Simulation summary

Task: estimate the r²SCAN result for Cl substituting for F in Rb2ScAgF6 (I4/mmm) (1 in 18).
Answer: substitution energy E_sub 2.19 eV

Task: estimate the HSE result for a neutral Sb monovacancy (V_Sb) in La4SbSe2S (Imma) (32-atom cell).
Answer: electronic DOS in a window of about ±0.4 eV centered on the Fermi energy 0.436 states/eV per atom

Q: What does HSE give for the (11-20) face of K4CdBi2 intermetallic (R-3m) (12.2 Å film)?
A: The calculated E_g^dir is 0.769 eV.

Q: What does GGA-PBEsol give for a substitutional Mg impurity at the Ag site (Mg_Ag) (next to 6 Ag and 6 Co) in Co5Ag3 intermetallic (P1) (1 in 12)?
A: The length of lattice vector a is 2.621 Å, the cell length b is 4.601 Å, the lattice constant c is 8.917 Å, the average distance from the dopant site to its 12 nearest neighbors is 2.664 Å and the relative change in mean atomic volume is -0.299 %.

Task: estimate the HSE result for a neutral Br vacancy in a sheet of BiSeBr (36-atom cell) (remark: doubtful).
Answer: EA 4.85 eV

Q: What does GGA-PBEsol give for a neutral P-on-Ga antisite (P_Ga) (site 2 of 4) in Ga4Al4P5As3 (Pmm2) (32-atom cell, from the pure elements)?
A: The formation energy E_f is 2.32 eV.

Q: What does GGA-PBEsol give for Ba4AsP (P4/mmm)?
A: The ΔE_f is -0.89 eV atom⁻¹.

Q: What does optB88-vdW give for the (100) surface of Ca2Pt2Pd2P3 (I-4m2) (8.2 Å film)?
A: The electronic DOS in a window of about ±0.2 eV centered on the Fermi energy is 0.498 states/eV per atom.

Task: estimate the HSEsol+SOC result for the cesium rubidium osmium oxide CsRbOsO4 (I-4).
Answer: calculated E_g^dir 2.705 eV

Task: estimate the HISS result for a (100)-oriented slab of rubidium gold copper telluride Rb2AuCuTe2 (about 8 Å thick (on the ordered crystal's own axes)).
Answer: EA 1.98 eV

Task: estimate the r²SCAN result for TaMo11Ir4 (P1) (far pair).
Answer: minimum distance between the two tantalum atoms 4.681 Å

Task: estimate the r²SCAN result for the (010) surface of RbVO3 (Pbcm) (17.0 Å film).
Answer: surface energy 0.26 J/m2

Q: What does HISS+SOC give for a substitutional P impurity at the O site (P_O) in ruthenium copper oxide Ru4Cu3O12 (Im-3) (1 in 24)?
A: The electronic DOS in a window of about ±0.4 eV centered on the Fermi energy is 0.122 states/eV per atom.

Task: estimate the r²SCAN result for the (001) surface of WCr (Imma) (4.3 Å film).
Answer: work function φ 4.68 eV

Task: estimate the HSE result for Zr4C2SbS (P-6m2).
Answer: calculated E_gap 0.00 eV

Task: estimate the HISS result for the (11-20) surface of Ni2Ag2In5Bi (P3m1) (9.0 Å film) (remark: doubtful: it includes the strain energy of another functional's geometry).
Answer: surface energy 0.55 J/m2

Q: What does MACE-MPA-0 (machine-learned potential) give for Pd2Zn5 (P4/mbm)?
A: The cell volume per atom is 15.5 Å³ per atom.

Q: What does SCAN+rVV10 give for the vanadium sulfide V3S4 (C2/m) (remark: not the ground state)?
A: The total magnetic moment per atom is 0.28 μB/atom.

Q: What does GGA-PBEsol give for a neutral Np interstitial in NpAs2 (P4/nmm) (24-atom cell)?
A: The electronic DOS in a window of about ±0.4 eV centered on the Fermi energy is 1.852 states/eV per atom, the spin polarization near the Fermi level is 61.63 % and the largest on-site spin moment is 2.949 Bohr magnetons.

Task: estimate the HSE result for wolframite-type ScTaO4.
Answer: length of lattice vector a 4.801 Å, cell length b 5.686 Å, lattice constant c 5.109 Å and interaxial angle β in the conventional cell 91.44 °

Q: What does HISS give for the (001) face of tantalum aluminum boride TaAlB (Cmcm) (7.7 Å film)?
A: The work function φ is 4.08 eV.

Q: What does r²SCAN give for a substitutional Sb impurity at the Zn site (Sb_Zn) in Ra2ZnTeO6 (Fm-3m) (1 in 4)?
A: The substitution energy E_sub is 1.66 eV.

Q: What does GGA-PBEsol give for the (100) surface of TbRh2B2C (I4/mmm) (5.6 Å film)?
A: The average nearest-neighbor distance is 1.873 Å, the separation of the film's two opposite outermost atomic planes is 3.751 Å and the shortest interatomic distance is 1.458 Å.

Q: What does DD-PBE0 give for the actinium yttrium thallium selenide AcYTl2Se4 (P2/m)?
A: The calculated largest spacing between adjacent energy levels near the Fermi level is 2.185 eV and the calculated energy gap between occupied and unoccupied states is 2.185 eV.